Simulation summary

PbHgP2Se6 (P21) by DD-r2SCANH with spin-orbit coupling => calculated band gap 2.39 eV
MgThN2 (I4_1/amd) by DFT (r2SCAN) => calculated band gap 1.50 eV
MgIn2SnP4 (P-42m) by G0W0 with spin-orbit coupling => calculated band gap 1.58 eV
KPt7(CN)15 (C2) by hybrid DFT (HSE06) => calculated band gap 4.19 eV
Cs2TeSe4 (Cmcm) by DD-RSH-CAM with spin-orbit coupling => calculated band gap 2.02 eV
Li2Tm3PS4 (R-3m) by hybrid DFT (HSE06) (remark: 4f levels left out) => calculated band gap 1.36 eV
K2Be(CN2)2 (I-42d) by DFT (r2SCAN) => calculated band gap 3.94 eV
Sc4SnN3 (P3m1) by DFT (r2SCAN) => calculated band gap 0.00 eV
CsSb(PO4)2 (R-3) by hybrid DFT (HSE06) => calculated band gap 5.25 eV
Li3AgAl4Te8 (P-4) by hybrid DFT (HSE06) => calculated band gap 2.99 eV
LiCuAl2 (P-3m1) by DFT (r2SCAN) => calculated band gap 0.00 eV
KGeSiH (P6_3mc) by G0W0 with spin-orbit coupling => calculated band gap 2.41 eV